- SnSeTe, freestanding sheet: DFT (PBE) DOS within ~0.2 eV of EF 0.744 states/eV per atom
- monoclinic ordered Sn1.5Ge1.5N4 [Pm, monoclinic], -3% biaxial strain in the (001) plane, other dimensions held: DFT (PBEsol) ΔE vs. the undeformed cell 23.28 meV atom⁻¹, average in-plane normal stress (+ tensile, − compressive) -9.156 GPa
- monoclinic CdSn2O3 [C2/m, monoclinic], -2.4% uniaxial strain along [010]: DFT (PBE) hole conductivity effective mass (directional harmonic mean) 1.895 mₑ, ΔE vs. the undeformed cell 4.548 meV atom⁻¹, uniaxial stress σ (positive in tension) -3.278 GPa
- trigonal ordered Ga0.75Al0.25As [P3m1, trigonal], +3.6% uniaxial strain along [0001]: SevenNet-0+D3(BJ) (machine-learned potential) (remark: without LO-TO splitting) ω_max(Γ) 302 cm⁻¹